Simulation summary

LDA gives a two-dimensional crystal of PdN2O6 [#14] (2 layers) an orientationally averaged effective hole mass (harmonic average) of 2.956 m_e.
PBEsol gives SrTeH6 [#12] (remark: doubtful) an orientationally averaged effective hole mass (harmonic average) of 0.540 m_e.
PBEsol predicts that Ga4Al2PSb2As3 [#1] has an orientationally averaged effective hole mass (harmonic average) of 0.161 m_e and a mixing enthalpy with respect to R3 Ga4Al2PAs5 and R3 Ga4Al2PSb5 of 10.71 meV per atom.
r²SCAN+D3(BJ) predicts that a two-dimensional crystal of Hf3PtS8 [#10] (1 layer) has an orientationally averaged effective hole mass (harmonic average) of 0.486 m_e.
rev-vdW-DF2 predicts that a two-dimensional crystal of SnPS3 [#148] (1 layer) has an orientationally averaged effective hole mass (harmonic average) of 0.475 m_e.
optB88-vdW predicts that BaSn2Te3 [P-3m1] has an orientationally averaged effective hole mass (harmonic average) of 0.188 m_e.
HSE06 predicts that LaTaN2O [#69] (remark: doubtful) has an orientationally averaged effective hole mass (harmonic average) of 2.505 m_e.
r²SCAN predicts that BaSr2Lu4O9 [R32] has an orientationally averaged effective hole mass (harmonic average) of 1.051 m_e and a mixing enthalpy with respect to R32 Ba3Lu4O9 and R32 Sr3Lu4O9 of -5.341 meV per atom.
mTASK gives Al5As2P2Sb [#44] an orientationally averaged effective hole mass (harmonic average) of 0.356 m_e.
rVV10 predicts that HfPt3S8 [#12] (remark: doubtful: differences from other cells or methods may come from unequal k-meshes, smearings or other settings) has an orientationally averaged effective hole mass (harmonic average) of 0.811 m_e.
r²SCAN predicts that Ag2GeSTe2 [#36] (remark: doubtful: the gap is so narrow that the bands may be inverted) has an orientationally averaged effective hole mass (harmonic average) of 0.738 m_e.
PBEsol predicts that Cs2AgCoI2Cl4 [#12] (remark: doubtful) has an orientationally averaged effective hole mass (harmonic average) of 4.657 m_e.
PBEsol predicts that RbInSeS [#10] has an orientationally averaged effective hole mass (harmonic average) of 0.644 m_e and a mixing enthalpy with respect to R-3m RbInS2 and R-3m RbInSe2 of 13.47 meV per atom.
MS-B86bl predicts that a sheet of InAt3 [C2/m] (2 layers) has an orientationally averaged effective hole mass (harmonic average) of 0.504 m_e.
r²SCAN+rVV10 gives a two-dimensional crystal of MnC2O6 [#148] (1 layer) an orientationally averaged effective hole mass (harmonic average) of 1.455 m_e and a largest local magnetic moment (spin contribution) of 2.697 μ_B.
r²SCAN predicts that Sc4GaN5 [Immm] has an orientationally averaged effective hole mass (harmonic average) of 0.422 m_e.
r²SCAN predicts that CoRh3As4S4 [#146] has an orientationally averaged effective hole mass (harmonic average) of 0.456 m_e, a median energy of optical transitions of 3.309 eV and a mixing enthalpy with respect to P213 RhAsS and P213 CoAsS of 9.975 meV per atom.
TPSS predicts that GeC7 [#8] has an orientationally averaged effective hole mass (harmonic average) of 0.552 m_e and a ΔE_mix vs. P63/mmc Ge and P63/mmc C of 678.5 meV per atom.
PBEsol predicts that Rb3TaS2Se2 [Fmm2] has an orientationally averaged effective hole mass (harmonic average) of 1.279 m_e, an isotropic shear modulus μ (Hill approximation) of 6.43 GPa, a Hill-averaged Young's modulus of 17.09 GPa, a Poisson's ratio νH in the Hill approximation of 0.329, a vL (polycrystal) of 2.481 km/s and a polycrystalline transverse sound velocity of 1.253 km/s.
r²SCAN predicts that Pb4CdTe5 [C2/m] has an orientationally averaged effective hole mass (harmonic average) of 0.209 m_e.
r²SCAN predicts that CdZn4S4Te [#5] has an orientationally averaged effective hole mass (harmonic average) of 0.490 m_e.
TASK gives Ca4GeTe5 [I4] an orientationally averaged effective hole mass (harmonic average) of 0.893 m_e.
PBEsol gives Ca3PBr2Cl [#123] an orientationally averaged effective hole mass (harmonic average) of 0.387 m_e, an isotropic shear modulus μ (Hill approximation) of 26.68 GPa, a Hill-averaged Young's modulus of 65.80 GPa, a max. Γ phonon freq. (computed cell) of 252.2 1/cm, a mixing enthalpy with respect to Pm-3m Ca3PBr3 and Pm-3m Ca3PCl3 of 4.526 meV per atom and a Poisson's ratio νH in the Hill approximation of 0.233.
PBEsol predicts that Mg4SnTe4Se [#8] has an orientationally averaged effective hole mass (harmonic average) of 0.927 m_e and a mixing enthalpy with respect to Imm2 Mg4SnTe5 and Imm2 Mg4SnSe5 of -2.472 meV per atom.
optB88-vdW gives Ag4TiTe4 [#121] an orientationally averaged effective hole mass (harmonic average) of 0.766 m_e.
SCAN gives CsRbI2Cl12 [R-3m] an orientationally averaged effective hole mass (harmonic average) of 1.214 m_e and a mixing enthalpy with respect to R-3m CsICl6 and R-3m RbICl6 of -0.544 meV per atom.
HSE06 predicts that SrAlGaS4 [#23] has an orientationally averaged effective hole mass (harmonic average) of 0.849 m_e, an isotropic shear modulus μ (Hill approximation) of 22.91 GPa, a Hill-averaged Young's modulus of 56.93 GPa, a mixing enthalpy with respect to I422 SrAl2S4 and I422 SrGa2S4 of 0.825 meV per atom, a Poisson's ratio νH in the Hill approximation of 0.242 and a vL (polycrystal) of 4.647 km/s.
PBEsol gives Ba3RaTe4 [#221] an orientationally averaged effective hole mass (harmonic average) of 0.365 m_e, an isotropic shear modulus μ (Hill approximation) of 17.30 GPa, a Hill-averaged Young's modulus of 43.89 GPa, a max. Γ phonon freq. (computed cell) of 101.2 1/cm, a mixing enthalpy with respect to Fm-3m RaTe and Fm-3m BaTe of 5.623 meV per atom and a Poisson's ratio νH in the Hill approximation of 0.268.
HISS predicts that Ca3Y3As2PS3 [#8] has an orientationally averaged effective hole mass (harmonic average) of 0.425 m_e, an isotropic shear modulus μ (Hill approximation) of 48.72 GPa, a Hill-averaged Young's modulus of 118.2 GPa, a max. Γ phonon freq. (computed cell) of 284.0 1/cm, a mixing enthalpy with respect to R3m CaYAsS and R3m CaYPS of 1.125 meV per atom and a Poisson's ratio νH in the Hill approximation of 0.213.
LDA gives MgBrAt [#12] (remark: doubtful) an orientationally averaged effective hole mass (harmonic average) of 0.638 m_e.
HSE06 predicts that Fr2NiH3F [Fmm2] (remark: doubtful) has an orientationally averaged effective hole mass (harmonic average) of 6.846 m_e.
r²SCAN+D3(BJ) predicts that a two-dimensional crystal of BSe [#42] (2 layers) (remark: doubtful: the cell may not be fully relaxed) has an orientationally averaged effective hole mass (harmonic average) of 7.692 m_e.